We ran transition-state theory on rev-vdW-DF2//r2SCAN+rVV10 on the reaction O-H* + Ru(EtCp)2 → O-Ru(EtCp)* + EtCpH (Ru(EtCp)2 = bis(ethylcyclopentadienyl)ruthenium) at a full inhibitor layer of aniline (bound by aniline + OH* → C6H6N* + H2O; 3.9 per nm²), less one molecule per cell, on a-Ta2O5 slab with 4.7 surface OH per nm² (1.27 nm² cell, gas at 10 Pa) (remark: not checked against measurements; crowded by its periodic images; from a constrained structure, not a true saddle; one patch of a glass that a learned potential made; the product can fall back, so it assumes a further step that takes 1 s; the slab has a lower form; with estimated vibrations) and found that its log10 of the site-normalised net rate (s⁻¹) at 150 °C, parallel reactions not considered is -20.3, its log10 of the site-normalised net rate (s⁻¹) at 250 °C, parallel reactions not considered is -15.7 and its log10 of the site-normalised net rate (s⁻¹) at 350 °C, parallel reactions not considered is -12.5. We ran transition-state theory on optB88-vdW//r2SCAN+rVV10 on the reaction Si(nPr)(OMe)3 → Si(nPr)(OMe)2* + OMe* (Si(nPr)(OMe)3 = trimethoxy(propyl)silane) on bare Cu(111) (1.48 nm² cell, gas at 10 Pa) (remark: r2SCAN+rVV10 missed its lab check on sticking probabilities; the product can fall back, so it assumes a further step that takes 1 s) and found that its log10 of the site-normalised net rate (s⁻¹) at 150 °C, parallel reactions not considered is -13.4, its log10 of the site-normalised net rate (s⁻¹) at 250 °C, parallel reactions not considered is -13.8, its log10 of the site-normalised net rate (s⁻¹) at 350 °C, parallel reactions not considered is -14.0 and its log10 of the site-normalised net rate (s⁻¹) at 450 °C, parallel reactions not considered is -14.2. We ran transition-state theory on ωB97M-V//r2SCAN+rVV10 on the reaction O-H* + Hf(MeCp)2Me(OMe) → O-Hf(MeCp)2Me* + MeOH (Hf(MeCp)2Me(OMe) = methoxo(methyl)bis(methylcyclopentadienyl)hafnium) at a full inhibitor layer of butylphosphonic acid (bound by BuPO3H2 + OH* → PC4H10O3* + H2O; 3.3 per nm²) on a-HfO2 slab with 6.7 surface OH per nm² (1.19 nm² cell, gas at 10 Pa) (remark: not checked against measurements; a spectator ligand has slipped on or left its metal; no saddle was found; one patch of a glass that a learned potential made; the products lie above the transition state; with estimated vibrations) and found that its log10 of the site-normalised net rate (s⁻¹) at 150 °C, parallel reactions not considered is -28.6, its log10 of the site-normalised net rate (s⁻¹) at 250 °C, parallel reactions not considered is -23.5 and its log10 of the site-normalised net rate (s⁻¹) at 350 °C, parallel reactions not considered is -20.1. We ran transition-state theory on optB88-vdW//r2SCAN+rVV10 on the reaction Ta(NMe2)5 → Ta(NMe2)4* + NMe2* (Ta(NMe2)5 = pentakis(dimethylamido)tantalum) at a full inhibitor layer of butanethiol (bound by BuSH → C4H9* + S* + ½ H2; 2.7 per nm²), less one molecule per cell, on clean (110) facet of W (1.48 nm² cell, gas at 10 Pa) (remark: not checked against measurements; a product has no bond to the surface, and might desorb; from a constrained structure, not a true saddle; the inhibitors move aside, over an unknown barrier; the product can fall back, so it assumes a further step that takes 1 s; with estimated vibrations) and found that its log10 of the site-normalised net rate (s⁻¹) at 150 °C, parallel reactions not considered is -6.6, its log10 of the site-normalised net rate (s⁻¹) at 250 °C, parallel reactions not considered is -8.4 and its log10 of the site-normalised net rate (s⁻¹) at 350 °C, parallel reactions not considered is -9.9. When the reaction MoCl5 → MoCl4* + Cl* at a full inhibitor layer of hexanethiol (bound by HexSH → C6H13* + S* + ½ H2; 2.6 per nm²) on clean (110) facet of Mo (1.54 nm² cell, gas at 10 Pa) is calculated with transition-state theory on optB88-vdW//r2SCAN+rVV10 (remark: not checked against measurements; an upper limit; its electronic state is in doubt; other bonds change too; the adsorbed precursor is ionized, so this holds only at about one per cell; the inhibitors move aside, over an unknown barrier; with estimated vibrations), the log10 of the site-normalised net rate (s⁻¹) at 250 °C, parallel reactions not considered is 4.1, the log10 of the site-normalised net rate (s⁻¹) at 400 °C, parallel reactions not considered is 4.1 and the log10 of the site-normalised net rate (s⁻¹) at 550 °C, parallel reactions not considered is 2.3. We ran transition-state theory on r2SCAN+rVV10 on the reaction O-H* + Mo(NtBu)2(NMe2)2 → O-Mo(NtBu)2(NMe2)* + HNMe2 (Mo(NtBu)2(NMe2)2 = bis(tert-butylimido)bis(dimethylamido)molybdenum) at a full inhibitor layer of (dimethylamino)trimethylsilane (bound by SiMe3(NMe2) + H* → SiC3H9* + C2H7N; 2.8 per nm²), less one molecule per cell, on a-SiO2 slab with 4.1 surface OH per nm² (1.45 nm² cell, gas at 10 Pa) (remark: not checked against measurements; one patch of a glass that a learned potential made; the slab has a lower form; with estimated vibrations) and found that its log10 of the site-normalised net rate (s⁻¹) at 150 °C, parallel reactions not considered is 1.4, its log10 of the site-normalised net rate (s⁻¹) at 250 °C, parallel reactions not considered is 0.2 and its log10 of the site-normalised net rate (s⁻¹) at 350 °C, parallel reactions not considered is -0.5. When the reaction [C5H14NSi]* + HfCp(OMe)3 → OMe* + [C5H14NSi]Hf(C5H5)(OMe)2* (HfCp(OMe)3 = (cyclopentadienyl)trimethoxohafnium) at a full inhibitor layer of (dimethylamino)trimethylsilane (bound by SiMe3(NMe2) → SiC5H14N* + ½ H2; 1.9 per nm²) on bare Ru(0001) (1.57 nm² cell, gas at 10 Pa) is calculated with transition-state theory on r2SCAN+rVV10 (remark: not checked against measurements; an unconfirmed saddle; the product can fall back, so it assumes a further step that takes 1 s; with estimated vibrations), the log10 of the site-normalised net rate (s⁻¹) at 150 °C, parallel reactions not considered is -26.2, the log10 of the site-normalised net rate (s⁻¹) at 250 °C, parallel reactions not considered is -25.0 and the log10 of the site-normalised net rate (s⁻¹) at 350 °C, parallel reactions not considered is -24.1. When the reaction MoF6 → MoF5* + F* at a full inhibitor layer of bis(dimethylamino)dimethylsilane (bound by SiMe2(NMe2)2 → SiC4H12N* + C2H6N*; 1.1 per nm²), less one molecule per cell, on clean TiN(100) (1.78 nm² cell, gas at 10 Pa) is calculated with transition-state theory on rev-vdW-DF2//r2SCAN+rVV10 (remark: not checked against measurements; a higher saddle may lie on the way; the rate leaves out the wait in a deeper state, so may be far too fast; with estimated vibrations), the log10 of the site-normalised net rate (s⁻¹) at 250 °C, parallel reactions not considered is 4.2, the log10 of the site-normalised net rate (s⁻¹) at 400 °C, parallel reactions not considered is 4.1 and the log10 of the site-normalised net rate (s⁻¹) at 550 °C, parallel reactions not considered is 4.1.